Formula; Symmetry; Case; Functional; Result
BaCuAs; Cmcm; -; LDA; N(E) within ~0.4 eV of EF 0.071 states/eV per atom
TaNbRu2Co2Al2; P-4m2; 1 + 1 superlattice; LDA; "N(E) within ~0.4 eV of EF 0.811 states/eV per atom; spin polarization P close to the Fermi level 11.41 %; largest local spin magnetic moment μ_spin 0.347 μB"
Ni5CuSb2; R-3m; -; HSE06; N(E) within ~0.4 eV of EF 0.384 states/eV per atom
Sr2CuO3; Immm; -; OFR2; N(E) within ~0.4 eV of EF 0.125 states/eV per atom
ordered ScCu2Al1.5Ga1.5; P6/mmm; (1+1) SL; PBEsol; N(E) within ~0.4 eV of EF 0.315 states/eV per atom
Y3HfO; Pm-3m; -; r²SCAN; N(E) within ~0.4 eV of EF 1.059 states/eV per atom
inverse Heusler Mn2CoSi; F-43m; -; LDA; "N(E) within ~0.4 eV of EF 0.833 states/eV per atom; spin polarization P close to the Fermi level 51.51 %; largest local spin magnetic moment μ_spin 2.327 μB"
ZrMoSe4; Cm; -; LDA (VWN); N(E) within ~0.4 eV of EF 0.611 states/eV per atom